* Rb₂PdP₂ (Cmcm): r²SCAN volumetric mass density 3.89 g cm⁻³, ΔE vs. competing phases -94 meV/atom, cohesion energy 3.10 eV/atom
* HgZn₃O₄ (Pmn2₁): r2SCANh net magnetic moment μ 0.0 μB per atom
* Mg₃CdS₄ (P4̄3m): Meep, on r2SCAN+rVV10 with the gap of HSE06 efficiency η of a metalens zone (λ = 532 nm) 33.4 %
* Sr₃AlO₄F (I4/mcm): r²SCAN calculated energy gap 5.0 eV
* Ni₄FeS₄ (P4mm): r²SCAN calculated energy gap 0.0 eV
* Ru3Sn7 (Im-3m), (111) surface: r²SCAN vacuum work function 4.3 eV
* Bi₂SeS₂ (R3̄m): r2SCAN with independent particles and HSE06's gap, at long wavelengths Δn(ω→0) in the IPA 0.305, n(0) (IPA) 3.40
* ferroelectric LiNbO₃: HSE06 lattice thermal conductivity along the most conductive direction at 300 K from the Boltzmann transport equation with HSE06 4.95 W/(m K)